VFeRu2 (Fm-3m, no. 225) | r²SCAN | bulk modulus K 256 GPa
anorthite (CaAl2Si2O8) (P-1, no. 2) | r²SCAN | bulk modulus K 90 GPa [measured: bulk modulus = 84.2 GPa (anorthite, 298 K, adiabatic, Voigt-Reuss-Hill average)]
V4GaC2 (Cmcm, no. 63) | r²SCAN | bulk modulus K 217 GPa
CsDy2Ag3Te5 (Cmcm) | r2SCAN+rVV10 | bulk modulus K 39 GPa
La5AgSn3 (P63/mcm, no. 193) | r²SCAN | bulk modulus K 53 GPa
SrTi2N3 (Immm, no. 71) | r²SCAN | bulk modulus K 178 GPa
CaLa2RuO6 (P21/c) | r²SCAN | bulk modulus K 148 GPa
Ca8CuZn2 (C2/m, no. 12) | r²SCAN | bulk modulus K 24 GPa
HfTaAlC (P-6m2, no. 187) | r²SCAN | bulk modulus K 177 GPa
YCo2Sb2 (I4/mmm) | r²SCAN | bulk modulus K 107 GPa
Sr3Au4Zn2 (C2/m, no. 12) | r²SCAN | bulk modulus K 56 GPa
Hg3AsSe4Br (P63mc) | r2SCAN+rVV10 | bulk modulus K 31 GPa
In2(TeO3)3 (Pnma, no. 62) | r²SCAN | bulk modulus K 62 GPa
RbTlAu2Se2 (Amm2, no. 38) | r2SCAN+rVV10 | bulk modulus K 19 GPa
LaIr4Zn (P-6m2, no. 187) | r²SCAN | bulk modulus K 212 GPa
PdRh3Te8 (C2/m, no. 12) | r2SCAN+rVV10 | bulk modulus K 59 GPa
Sr2FeAuO6 (C2/m, no. 12) | r2SCAN+U | bulk modulus K 160 GPa
ordered Ba0.125Sr0.75Ca0.125 (Pm-3, no. 200) | r²SCAN | bulk modulus K 11 GPa
CrPt6Al (P4/mmm) | r²SCAN | bulk modulus K 241 GPa
Zr3IrPtAuZn3 (P-6) | r²SCAN | bulk modulus K 153 GPa
ScMg4Zn5 (P4/mmm, no. 123) | r²SCAN | bulk modulus K 61 GPa
LiErP4O12 (C2/c, no. 15) | r²SCAN | bulk modulus K 62 GPa
Mn3Ti3Sn2O16 (Cm, no. 8) | r2SCAN+U | bulk modulus K 138 GPa
FeRu5 (Amm2, no. 38) | r²SCAN | bulk modulus K 294 GPa